Computed values

TASK gives near-interfacial V_O in an amorphous ZrO2/Al2O3 bilayer, both layers amorphous (distance to interface 2 = 0.3 Å, in a-Al2O3, nearest neighbors 1 × Al, 2 × Zr) (remark: one site in one model; a metastable level in HSE06; the same calculation in HSE06 missed its lab check) a transition level above valence band of amorphous ZrO2 (+1/0) of 3.21 eV.
TASK predicts that near-interfacial V_O in an amorphous ZrO2/SiO2 bilayer, both layers amorphous (a-SiO2 side, 3.1 Å from interface 1, site with 2 Si nearest neighbors) (remark: one site in one model; the same calculation in HSE06 missed its lab check) has a transition level above valence band of amorphous ZrO2 (+2/0) of 2.51 eV.